{"compound": "clean Si(001)-2×1 at an in-plane strain of −1.5%", "system": "reaction SiH2Cl2(g) → SiHCl2* + H* (dissociative adsorption) at the two atoms of one dimer (bare Si and bare Si), slab model with a 2.29 nm² lateral cell", "method": "rev-vdW-DF2//r2SCAN+rVV10", "remark": "not checked against measurements", "binding energy before reaction (negative if bound) [eV]": -0.46, "energy of the product relative to the separated reactants [eV]": -2.16}
{"compound": "amorphous Al2O3 with 7.2 F per nm²", "system": "ligand transfer F* + AlH(CH3)2 → H* + AlF(CH3)2, which hands H to a top Al atom (originally bonded to 2 O and 2 F), 1.11 nm² cell", "method": "r2SCAN+rVV10", "remark": "not checked against measurements; one patch of a glass that a learned potential made; the surface is metastable, as it has a lower form", "initial-state adsorption energy E_ads (negative values indicate binding) [eV]": -1.87, "reaction energy at infinite separation of both reactants and products [eV]": -0.14}
{"compound": "clean Ge(001)-(2×1) with a top layer of Si", "system": "reaction Ge2H6(g) → GeH3* + GeH3* (dissociative adsorption; the two halves go to facing atoms of two dimer rows) at whichever two nearby dimer atoms give the lowest path (bare Si and bare Si), slab model with a 2.56 nm² lateral cell", "method": "r2SCAN+rVV10", "remark": "not checked against measurements", "binding energy before reaction (negative if bound) [eV]": -0.69, "product energy referenced to the separated reactants, at the energetically preferred site found [eV]": -2.59}
{"compound": "amorphous SiO2 with 4.1 Si-CH3 per nm²", "system": "etch step (*O)2Si(CH3)2 + H2O(g) → (*O)Si(CH3)2(OH) + *OH (H2O breaking the Si-O back bond), at the Si that starts bonded to O at 1.64, O at 1.65, C at 1.84 and C at 1.85 Å, whose 1.64 Å bond breaks, 1.45 nm² cell", "method": "HSE06-D3(BJ)//r2SCAN+rVV10", "remark": "not checked against measurements; one patch of a glass that a learned potential made; one site of one small amorphous model", "binding energy of the reactant to the surface (negative if bound) [eV]": -0.41, "net energy change from non-interacting reactants to product at the preferred site among those tested [eV]": -0.81}
{"compound": "Ag(111) clean surface", "system": "reaction SiMe3(NMe2) → SiMe3* + NMe2* (dissociative adsorption), slab model with a 1.15 nm² lateral cell", "method": "rev-vdW-DF2//r2SCAN+rVV10", "remark": "not checked against measurements", "binding energy before reaction (negative if bound) [eV]": -0.63, "energy of the product relative to the separated reactants [eV]": 0.85}
{"compound": "otherwise hydrogen-covered (000-1) face of 4H-SiC", "system": "reaction H(g) + NH2* → NH* + H2(g) (abstraction by a radical) at a surface C atom, with H bonded to a neighboring C, cell area 0.98 nm²", "method": "HSE06-D3(BJ)//r2SCAN+rVV10 with a CCSD(T) cluster correction", "remark": "not checked against measurements", "initial-state adsorption energy ΔE_ads (negative if energetically favourable) [eV]": 0.09, "energy of reaction ΔE_r (reactants and products both separated) [eV]": -0.47, "relative energy of the adsorbed product state before desorption (separated reactants = 0) [eV]": -0.55, "volatile by-product desorption energy [eV]": 0.08}
{"compound": "pristine monoclinic HfO2(-111)", "system": "etch step SF6(g) → 3 F (each on 1 Hf) + SF3 (near the surface, with no covalent bond to it), where the SF3 is held as a cation (SF6 breaking its S-F bond), periodic surface cell, 1.31 nm² in area", "method": "rev-vdW-DF2//r2SCAN+rVV10", "remark": "not checked against measurements", "initial-state adsorption energy E_ads (negative values indicate binding) [eV]": -0.28}
{"compound": "Ge(111):F", "system": "reaction H2(g) + F* → H* + HF(g) (exchange with a surface group; the two bonds swap partners) at a surface Ge atom, slab model with a 1.25 nm² lateral cell", "method": "RPBE//r2SCAN+rVV10", "remark": "not checked against measurements", "binding energy before reaction (negative if bound) [eV]": 0.01, "E_rxn (separated products vs. separated reactants) [eV]": 0.04}
{"compound": "fluorinated anatase TiO2(001), with 4.7 terminal F per nm²", "system": "etch step HCl(g) → Cl (on 1 Ti) + H (on 1 O) (HCl splitting its H-Cl bond, starting over Ti and O), periodic surface cell, 1.28 nm² in area", "method": "HSE06-D3(BJ)//r2SCAN+rVV10", "remark": "not checked against measurements", "initial-state adsorption energy E_ads (negative values indicate binding) [eV]": -0.18, "E(product) − E(separated reactants) [eV]": -0.60}
{"compound": "Si3N4 (amorphous, surface NH2: 4.3 nm⁻², surface NH: 4.3 nm⁻²)", "system": "etch step (*N)SiF3 + H2O(g) → *NH + SiF3(OH)(g) (H2O breaking the last Si-N back bond; once the site has reacted with 2 HF; the site also has a dative bond to *NH2), initial coordination shell of Si: three F at 1.61, 1.61 and 1.63 Å, two N at 1.73 and 2.15 Å, rupture of the 1.73 Å bond, supercell area 1.16 nm²", "method": "HSE06-D3(BJ)//r2SCAN+rVV10 with a ωB97M-V cluster correction", "remark": "not checked against measurements; one patch of a glass that a learned potential made; one site of one small amorphous model; the surface is metastable, as it has a lower form", "binding energy of the reactant to the surface (negative if bound) [eV]": -0.40}
{"compound": "Si(001)-(2×1):H with one As atom immediately below the reaction site, which is itself not part of the H coverage", "system": "reaction Si2H6(g) → SiH3* + SiH3* (dissociative adsorption) at the two atoms of one dimer (bare Si and bare Si), slab model with a 2.36 nm² lateral cell", "method": "rev-vdW-DF2//r2SCAN+rVV10", "remark": "not checked against measurements", "binding energy before reaction (negative if bound) [eV]": -0.44, "energy of the product relative to the separated reactants [eV]": -1.69}
{"compound": "β-phase Ga2O3(010) surface after hydroxylation, with areal densities of 5.8 nm⁻² for terminal OH and 5.8 nm⁻² for bridging OH", "system": "reaction O-H* + GaEt3 → O-GaEt2* + C2H6 (first ligand exchange), slab model with a 1.37 nm² lateral cell", "method": "ωB97M-V//r2SCAN+rVV10", "remark": "not checked against measurements", "binding energy before reaction (negative if bound) [eV]": -1.32, "E_rxn (separated products vs. separated reactants) [eV]": -1.81, "overall reaction energy at the best site found, separated reactants to separated products [eV]": -2.25, "energy change from separated reactants to products still adsorbed on the surface [eV]": -2.12, "energy of desorption of the gaseous product [eV]": 0.31}
{"compound": "clean (110) surface of InP", "system": "reaction Si2H6(g) → SiH3* + SiH3* (dissociative adsorption; SiH3 goes to the In atom and SiH3 to the P atom) at two top atoms that surface each other across a trough (bare In and bare P), simulation box cross-sectional area: 1.47 nm2", "method": "r2SCAN+rVV10", "remark": "not checked against measurements", "initial-state adsorption energy ΔE_ads (negative if energetically favourable) [eV]": -0.63, "energy of reaction from isolated reactants to product [eV]": -0.64}
{"compound": "GaN(10-10) with each surface Ga terminated by one F and each surface N by one H", "system": "etch step *NH + HBr(g) → Br (on 1 Ga) + *NH-H (HBr splitting its H-Br bond), simulation box with 0.99 nm² in-plane area", "method": "RPBE//r2SCAN+rVV10", "remark": "not checked against measurements", "binding energy of the reactant to the surface (negative if bound) [eV]": 0.00, "E(product) − E(separated reactants) [eV]": 1.63}
{"compound": "bare wz-ZnO(10-10)", "system": "ligand transfer O* + BF3 → O-BF2* + F*, which hands F to a top Zn atom (originally bonded to 3 O), periodic surface cell, 1.34 nm² in area", "method": "r2SCAN+rVV10", "remark": "not checked against measurements", "initial-state adsorption energy E_ads (negative values indicate binding) [eV]": -1.90, "E(product) − E(separated reactants) [eV]": -1.51}
{"compound": "AlN(0001):H", "system": "reaction CH3(g) + H* → CH4(g) (abstraction by a radical) at a surface Al atom, 75% H coverage of the top-layer atoms, lateral cell area 1.00 nm²", "method": "rev-vdW-DF2//r2SCAN+rVV10", "remark": "not checked against measurements", "binding energy before reaction (negative if bound) [eV]": -1.03, "E_rxn (separated products vs. separated reactants) [eV]": -1.11, "energy change from separated reactants to products still adsorbed on the surface [eV]": -1.56, "energy of desorption of the gaseous product [eV]": 0.46}
{"compound": "GaF3(01-12) at its fivefold site", "system": "ligand transfer F* + TiCl4 → Cl* + TiFCl3, which hands Cl to a top Ga atom (originally bonded to 5 F), 2.01 nm² cell", "method": "HSE06-D3(BJ)//r2SCAN+rVV10", "remark": "not checked against measurements", "initial-state adsorption energy E_ads (negative values indicate binding) [eV]": -1.44, "reaction energy with products still adsorbed, relative to the separated reactants [eV]": -0.90}
{"compound": "hydroxylated monoclinic ZrO2(-111), with 4.5 bridging OH per nm²", "system": "reaction O-H* + ZrCp(NMe2)3 → O-Zr(C5H5)(NMe2)2* + HNMe2 (first ligand exchange), 1.33 nm² cell", "method": "RPBE//r2SCAN+rVV10", "remark": "not checked against measurements; a more strongly bound state lies off this path", "binding energy before reaction (negative if bound) [eV]": 1.26}
{"compound": "clean TiN(100)", "system": "reaction SiMe2(NMe2)2 → SiMe2(NMe2)* + NMe2* (dissociative adsorption), slab model with a 1.16 nm² lateral cell", "method": "rev-vdW-DF2//r2SCAN+rVV10", "remark": "not checked against measurements; its electronic state is in doubt", "binding energy before reaction (negative if bound) [eV]": -1.17}
{"compound": "LaF3(0001)", "system": "ligand transfer F* + AlCl(CH3)2 → Cl* + AlF(CH3)2, which hands Cl to a top La atom (originally bonded to 9 F), periodic surface cell, 1.33 nm² in area", "method": "RPBE//r2SCAN+rVV10", "remark": "not checked against measurements", "initial-state adsorption energy E_ads (negative values indicate binding) [eV]": -0.64, "reaction energy at infinite separation of both reactants and products [eV]": -0.15, "reaction energy with products still adsorbed, relative to the separated reactants [eV]": -1.05, "ΔE_des of the gaseous product [eV]": 0.90}